First-principles data

At the RPBE ΔSCF on r2SCAN+rVV10 geometries level, an F atom (in F5W; bonded to W, and to Co of the surface; F-W 1.95 Å, F-surface Co 2.14 Å; one of 2 alike) of the adsorbed product of the step WF6 → WF5* + F* on bare Co(0001) (coverage 1.19 per nm²) (remark: its lab check passed, but had no case like this; the product may have lower forms) shows a BE(F 1s) relative to the Fermi edge with single-line experimental calibration of 684.34 eV.
According to LC-ωPBE-D3(BJ)/SMD//B3LYP-D4, the aqueous cleavage of the Ge-H bond of GeH2(SiH3)-H (a cluster model of SiGe) by OH⁻ with N(CH3)4⁺ (3 further explicit waters, etchant at 1 mol/L, its parts already together, direct path with no adduct) (remark: this method missed its lab check) has a ΔG(separated reactants → reactant complex) at 25 °C of 22.2 kJ/mol, a Gibbs free energy of the intermediate (bond cleaved, new group on the central atom) relative to the separated reactants at 25 °C of 114.3 kJ/mol and a relative free energy of the product complex (PC) at 25 °C, with the sum of the isolated reactants set to zero of 17.2 kJ/mol.
At the harmonic transition-state theory on optB88-vdW//rev-vdW-DF2 level, HI* dissociation to H* + I* on Si-precovered (9.8 nm⁻²) Si-terminated NbSi2(10-12) (cell cross-section 1.53 nm^2) (remark: the same calculation in rev-vdW-DF2 missed its lab check on clean surfaces' barriers; an adsorbed state may be short-lived; no saddle, as the path falls straight to the products) shows a log10 of the rate constant of the forward reaction in s⁻¹ at 200 °C of 12.9, a log10 of the rate constant of the forward reaction in s⁻¹ at 300 °C of 12.7 and a log10 of the rate constant of the forward reaction in s⁻¹ at 400 °C of 12.5.
At the r2SCAN+rVV10 level, the band of the bend of OH bonded to two Zr (the 4th highest in wavenumber of 4 such; one mode per cell) at the reacting site after the step O-H* + MoO2Cl2 → O-MoO2Cl* + HCl on hydroxylated (001) face of monoclinic-phase ZrO2 with bridge-bonded OH at an areal density of 7.5 nm⁻² (supercell cross-section 1.1 nm²) (remark: such values missed their lab check in r2SCAN+rVV10; the product may have lower forms; less sure, as it couples to atoms that were held) shows a harmonic normal-mode frequency of 614 cm^-1.
According to HSE06 on r2SCAN geometries, InGaZnO4 (R3m) with Ce on 11.1% of the In sites (1.4×10²¹ cm⁻³) (crystal with Ga and Zn in separate layers, periodic array of neutral dopants, at the undoped r2SCAN lattice, no spin-orbit coupling) (remark: not checked against measurements) has a calculated mean in-gap impurity-band position ⟨E_IB⟩ − E_VBM (majority spin) of 3.03 eV, a calculated onset of the in-gap majority-spin impurity band (VBM set to zero) of 3.03 eV, a calculated in-gap IB maximum, E_max − E_v (majority spin) of 3.03 eV, an occupation of the spin-up (majority) impurity band in the bandgap of 100 %, a Ce site-projected character of the majority-spin impurity band (IB) within the bandgap of 99 % and a contribution from the neighbours of Ce to the impurity band in the band gap (majority spin) of 0.0 %.
According to LAK ΔSCF on r2SCAN geometries, an O atom (neighbours Ga at 1.91 Å (which has 4 O), In at 2.12 Å (5 O), In at 2.21 Å (5 O), In at 2.31 Å (6 O); 2.32 Å from the defect) at an O vacancy (charge 0; the missing O was bonded to 4 In; nearest metals In at 1.7 Å, In at 1.9 Å, In at 2.3 Å, In at 2.4 Å and Ga at 3.5 Å) in indium gallium oxide (amorphous, 2 In per 1 Ga) (remark: not checked against measurements; a learned potential made the glass; it may ionize in a larger cell) has an O 1s core-level shift (CLS) from the mean O binding energy in the pristine film of 0.07 eV.
According to LAK on r2SCAN geometries, InSb (F-43m) with N on 6.25% of the Sb sites (9.0×10²⁰ cm⁻³) (periodic array of neutral dopants, at the undoped r2SCAN+rVV10 lattice, no spin-orbit coupling) (remark: the same calculation in HSE06 missed its lab check; the doped cell's gap is inverted; the doped cell is a semimetal) has a calculated bandgap shift upon doping, measured between the host-like band edges of -0.751 eV.
According to r2SCAN+rVV10, a polar Pca2_1 Hf0.5Zr0.5O2(001) slab between the N faces of two TiN(111) electrodes shorted together (8 cation planes thick, ordered alloy, rock-salt TiN strained to fit the film, abrupt single-domain model, polarization counted from cubic fluorite, with 1 O removed for each outermost cation at its top interface, polarized away from the top interface) (remark: not checked against measurements) has an out-of-plane electric field in the film (negative when opposite to the polarization) of 12.4 MV/cm.
According to TASK on r2SCAN geometries, diamond (Fd-3m) with Al_C defects at a concentration of 1.4×10²¹ cm⁻³ (site fraction 0.781%) (periodic dopants in charge state q = 0, undoped lattice parameters from r2SCAN, w/o SOC) (remark: not checked against measurements; its carriers are neither clearly free nor bound; the valence band edge is ill-defined) has a calculated average position of the spin-minority impurity-derived gap band with respect to the valence band top of 0.16 eV, a calculated lower edge of the spin-down (minority) in-gap impurity band relative to E_V of -0.02 eV, a calculated top of the minority-spin in-gap impurity band relative to the VBM of 0.45 eV, a filling fraction of the minority-spin dopant-induced band in the bandgap of 71 %, a weight of the minority-spin in-gap impurity states on the Al site of 11 % and a fraction of the minority-spin in-gap impurity band localized on the nearest neighbors of Al of 30 %.
At the r2SCAN+rVV10 level, a 6-atom Pd cluster on monolayer 1T-PtSe2 (lowest form found, unreacted with the surface) (remark: this method missed its lab check; rests on an intact structure that is metastable against reacting with the surface; this method wrongly makes the bulk metal magnetic) shows a ΔE per atom relative to bulk metal of 1.33 eV.
At the rev-vdW-DF2//r2SCAN+rVV10 level, the etch step (*NH)2(*O)SiF + HF(g) + NH3(g) → (*NH)2SiF2 + *OH + NH3(g) (HF breaking the Si-O back bond, with NH3 as the proton's relay; NH in place of two of the site's O neighbours) on α-cristobalite SiO2(101) with 4.9 single silanols per nm² (1.63 nm² cell) (remark: r2SCAN+rVV10 missed its lab check on barriers; a higher saddle may lie on the way; a proton is already shared or passed in the adsorbed state; the products lie above the transition state; the saddle covers only a later part of the step) shows an activation barrier relative to the adsorbed reactants of 1.28 eV.
According to r2SCAN, a Ga atom (bonded to 5 O; 3.04 Å from the defect) at an O vacancy with one H 2.6 Å away (charge -1; as H on metal; the missing O was bonded to 1 In, 1 Ga and 1 Zn; the metals nearest to the vacant site are In at 1.5 Å, Ga at 1.6 Å, Ga at 2.6 Å, Ga at 3.5 Å and Ga at 3.6 Å) in InGaZnO4 in the amorphous state (remark: not checked against measurements; a learned potential made the glass; the structure isn't a minimum in HSE06; metals trap two of the electrons, and in HSE06 such forms are almost never as stable as charge +1; without the cell's charged background, about 0.2 eV higher per unit of positive charge; with the core hole its sign may differ) has a Ga 1s BE shift (initial state only) vs. mean Ga BE of the defect-free film of -0.04 eV and a Ga 1s binding energy shift in the initial-state approximation, relative to the same atom without the defect of 0.04 eV.
At the HSE06 level, Si on Ga's site with added H near the interface of amorphous Al2O3 on β-Ga2O3(-201) (2.3 Å into the β-Ga2O3 from interface 1) (remark: one site in one model; its depth differs with its charge; not checked against measurements) shows a binding energy (positive if bound) relative to interstitial H 4.3 Å into the β-Ga2O3 (Fermi level at the VBM of β-Ga2O3) of 0.05 eV, a binding energy (positive if bound) relative to interstitial H 4.3 Å into the β-Ga2O3 (Fermi level at mid-gap of β-Ga2O3) of 0.05 eV and a binding energy (positive if bound) relative to interstitial H 4.3 Å into the β-Ga2O3 (Fermi level at the CBM of β-Ga2O3) of 0.05 eV.
At the HSE06 + one-dimensional multiphonon theory level, Al at the Ga position complexed with Li at the Ga position (Al(Ga)–Li(Ga)) in GaN (total magnetic moment 2 μB for q = 0 and 1 μB for q = -1) (remark: the carrier changes its orbital on the way; from an extrapolated curve; near or past the s-wave limit, so it only shows fast capture; such values missed their lab check badly, and real capture can be far faster) shows a direct non-radiative multiphonon capture cross-section for holes at 300 K, defect initially in charge state -1 of 6e-13 cm², a direct non-radiative multiphonon capture cross-section for holes at 150 K, defect initially in charge state -1 of 1.2e-12 cm², a direct non-radiative multiphonon capture cross-section for holes at 450 K, defect initially in charge state -1 of 3.9e-13 cm², a hole capture coefficient C_p at 300 K by direct multiphonon capture, initial charge state -1 of 6e-06 cm³/s and a thermal activation energy of σ_p near 300 K, hole capture by the defect in charge state -1 of -0.03 eV.
According to r2SCAN+rVV10, tetragonal (P42/nmc) HfO2:Mg with Mg at a cation-site fraction of 6.25% and compensating V_O at an O-site fraction of 3.12% (in-plane lattice fixed to the polar phase's (111) plane at -2% biaxial strain, most stable orientation of this phase, one Hf30Mg2O62 special quasirandom structure) (remark: not checked against measurements; the tetragonal cell is distorted, and is tetragonal only on average) has a calculated bandgap energy (counting any defect levels) of 4.88 eV.
At the r2SCAN on HSE06 geometries level, Cu on Hf's site in HfSiO4 (I41/amd) (charge -2, spin 1/2, about C2v symmetry, nucleus: O with 1 Si at 1.61 Å, 1 Cu at 2.11 Å and 1 Hf at 2.17 Å, 2.11 Å from the atom with the most spin, mean of 2 alike) (remark: the sign means little, as η is near 1) shows a ¹⁷O quadrupole coupling constant of 3.10 MHz.